compound	symmetry	theory	result
TaVB	Pnma	r2SCAN meta-GGA	average Bader charge of Ta 1.00 e; average Bader charge of V 0.68 e; average Bader charge of B -1.68 e
Tl5US5	C2/m	r²SCAN+rVV10	average Bader charge of Tl 0.56 e; average Bader charge of U 2.14 e; average Bader charge of S -0.99 e